Computed values

Ir4Cu2Ga9 (space group P-4c2), (001) surface / r2SCAN meta-GGA / surface energy 1.52 J/m2
SrPt₄P₆ (space group #148) / HSE06 hybrid DFT / calculated least direct gap 1.51 eV / calculated band gap with spin-orbit coupling 1.26 eV
Li₁₀ZnGeSi₄Te₄Se₁₂ (space group #5) / the study of doping limits (r²SCAN+rVV10, against HSE06's band edges) / p-type doping limit above the valence-band top 1.02 eV / n-type doping limit below the conduction-band bottom 0.95 eV / lower doping limit 0.95 eV
LiYb2YSeS3 (space group Pnma) / r2SCAN meta-GGA / formation energy -2.24 eV/atom
Cs6Tl2YTe4F23 (space group P2/m) / r²SCAN+rVV10 / bulk modulus 18 GPa
VW4Ge2Si (space group I4/mcm), (100) surface / r2SCAN meta-GGA / work function 4.29 eV
Al7Cr3Te14 (space group P-3) / r²SCAN+rVV10 / volume 30.2 Å³/atom
Cu₃Mn₂Ta₂O₁₂ (100) (space group #201) / r²SCAN+U / surface energy 1.77 J/m2
Zn₈P₂SeS₃Br₂ (space group #1) / HSE06 hybrid DFT / formation energy -0.75 eV/atom
γ′-Fe₂Ni₂N (100), slab: large / r2SCAN meta-GGA / adsorption energy of O by r2SCAN -1.21 eV
Co₂AlGe (space group #51) / r2SCAN meta-GGA / formation energy -0.25 eV/atom
K₂MgAuAs (space group #194) / r2SCAN meta-GGA / net magnetic moment 0.00 μB/atom
Na6MgCd3Sb2O12 (space group P2) / r2SCAN meta-GGA / density 5.31 g/cm³ / energy above competing phases 11 meV/atom / cohesive energy 3.91 eV/atom
Y₂CdGa₃Ge (space group #164) / DFT (PBEsol) / volume 20.9 Å³/atom
V₅W₃Re₁₀Al₂ (101) (space group #139) / r2SCAN meta-GGA / surface energy 3.49 J/m2
Mg2ZnN2 (space group Ibca) / r2SCAN meta-GGA / binding energy of a hydrogen-like donor 17.1 meV / orbital radius of a hydrogen-like donor 33.8 Å / static permittivity that screens a point charge 12.5